According to hybrid DFT (HSE06), Na2B4O7 (I41cd) has a calculated minimum direct energy gap of 7.58 eV.

According to r²SCAN+rVV10, Ga8Bi3Sb5 (Pm) has a mass per unit volume of 6.30 g/cm3, an energy relative to competing phases of 20 meV atom⁻¹, an E_coh of 2.98 eV per atom and a total DOS at the Fermi energy of 0.00 per eV per atom.

According to DFT (r2SCAN), Sc2Mg5N (R-3m) has a formation energy per atom of -0.53 eV per atom.

At the DFT (r2SCAN) level, rhombohedral BaPt₂Au (R3̄m) shows a calculated electronic band gap of 0.00 eV.

At the DFT (r2SCAN) level, orthorhombic Ra₂Pd₂Au (Cmce) shows a formation energy per atom of -0.56 eV per atom.

According to DFT (PBEsol), cubic Y₂RhAg (Fm3̄m) has a net magnetization of 0.00 μB/atom.

According to DFT (r2SCAN), Cu2GaAlSe4 (I-4) has a calculated minimum direct energy gap of 0.98 eV.

At the hybrid DFT (HSE06) level, tetragonal ordered AgGa₀.₅Al₀.₅Te₂ (I4̄2m) shows a calculated minimum direct energy gap of 0.96 eV.